Calculated properties

Crystal & Case & Functional & Remark & Ionisation energy (from the bulk band edge, mean of both faces) [eV] \\
\hline
free-standing (100) slab of antipolar orthorhombic (Pbca) Hf$_{0.5}$Zr$_{0.5}$O$_{2}$ with 6 cation layers & indexed on a 10.0 × 5.2 × 5.1 Å cell, Hf and Zr in alternate planes, with 1 NH3 taken up on each face per 27 Å² cell & HSE06 on r²SCAN+rVV10 geometries & this method missed its lab check; sensitive to the arrangement of H; the k-mesh can miss a band edge & 6.50 \\